DFT results

tetragonal potassium manganese trifluoride [I4/mcm, tetragonal], Fe$_{Mn}$ defect, 1 in 8; r²SCAN+rVV10; net spin moment of the cell: 1 μB; largest spin moment on one atom: 4.369 μB
BiCrF$_{6}$ [R-3, rhombohedral], neutral V$_{F}$ defect, 32-atom cell; GGA-PBEsol; net spin moment of the cell: 13 μB; largest spin moment on one atom: 3.038 μB
(110) Ti$_{4}$Al$_{5}$ surface [I4/mmm, tetragonal], 12.2 Å film; HSE; density of states within about 0.2 eV of the Fermi level: 0.612 states/eV per atom
Ag$_{2}$HgSnS$_{2}$Se$_{2}$ [C2, monoclinic], As$_{S}$ defect, 1 in 8; GGA-PBEsol; computed gap between filled and empty levels: 0.000 eV